Calculated properties

the aqueous cleavage of the Ge-Si bond of Ge(SiH3)(OH)F-SiH3 (a cluster model of SiGe) by OH⁻ (3 further explicit waters, etchant at 1 mol/L, associative path) was studied in ωB97M-V/C-PCM//B3LYP-D4 (remark: this method missed its lab check; ωB97M-V's barriers for Ge and SiGe are far above those from measured etch rates), where its Δ‡G at 25 °C (greatest increase from the reactants or any preceding local minimum) equals 86.8 kJ/mol and its lg(k/s⁻¹) per bond from Eyring theory at 25 °C and c(etchant) = 1 mol/L equals -2.4. A Cl atom (bonded to 3 Ta of the surface) of reacted AlMe2Cl (split into C2H5Al (on Ta), H (on Ta) and Cl (on Ta)) on Ta(110) (clean surface) (coverage 0.81 × 10¹⁴ cm⁻²) was studied in PBEsol ΔSCF on r²SCAN+rVV10 geometries (remark: not checked against measurements; other products may be lower), where its core-level Cl 2p3/2 binding-energy shift (relative to Cl bonded to Al in gaseous AlMe2Cl, after adding the adsorbate-free surface's work function) equals -0.70 eV. Within LAK on r²SCAN geometries, an O atom (bonded to 3 In and 1 Ga; 3.56 Å from the defect) at an O vacancy (charge 0; the missing O was bonded to 3 In and 1 Ga; nearest metals Ga at 1.6 Å, In at 2.0 Å, In at 2.3 Å, In at 2.7 Å and Ga at 3.4 Å) in amorphous In-Ga-O with In:Ga = 3:1 (remark: such values missed their lab check; a learned potential made the glass; it may ionize in a larger cell) is found to have an electric quadrupole coupling constant C_Q of the O-17 nucleus of 2.43 MHz. Within transition-state theory with Eckart tunneling on ωB97M-V//ωB97X-D3(BJ), the gas-phase ligand exchange RhF6 + SiH3N(CH3)2 → Rh(N(CH3)2)F5 + SiH3F (remark: not checked against measurements; in ωB97M-V at 300 °C it's limited by collisions, so only an upper bound; needs a change of spin, so may be far slower; overstated, as the saddle lies below the reactants; a path in another spin may be far faster) is found to have a log₁₀(k∞/cm³ molecule⁻¹ s⁻¹) at 100 °C for the quartet pathway of -9.5, a log₁₀(k∞/cm³ molecule⁻¹ s⁻¹) at 200 °C for the quartet pathway of -9.5, a log₁₀(k∞/cm³ molecule⁻¹ s⁻¹) at 300 °C for the quartet pathway of -9.4 and a log₁₀(k∞/cm³ molecule⁻¹ s⁻¹) at 400 °C for the quartet pathway of -9.4.